Simulation summary

We ran HSE06 on NaSrCaHf2TaO9 (Pnma) and found that its net magnetic moment μ is 0.0 Bohr magnetons per atom.
When BaCaAl4Si4O16 (P-3) is calculated with r2SCAN+rVV10, the net magnetic moment μ is 0.0 Bohr magnetons per atom.
When CuV2O6 (P-1) is calculated with r2SCAN+U+rVV10, the net magnetic moment μ is 0.0 Bohr magnetons per atom.
We ran r2SCAN+rVV10 on PbS3 (P2_1/m) and found that its net magnetic moment μ is 0.0 Bohr magnetons per atom.